Calculated properties

thermal ALD of Co on Co(0001) from Co(iPr-amd)2, then H₂O, doses: 10 Pa for 2 s then 100 Pa for 10 s, with 5 s purges, iPr-amd: N,N'-diisopropylacetamidinate | a mean-field microkinetic model on rev-vdW-DF2 (worse than guessing on published processes) (remark: this model missed its lab check; may miss an oxide, with no Hubbard U; the precursor already loosens a ligand as it lands; the model has no sink for the precursor's carbon, so any that stays limits growth; saturation is unsure, as dense layers rebuild the surface; no growth of Co, with solid Co3O4 favoured; that may be false, as this functional puts deposition too far uphill) | net Co growth per cycle at 200 °C: 0.00 atoms/nm² | net Co growth per cycle at 300 °C: 0.023 atoms/nm²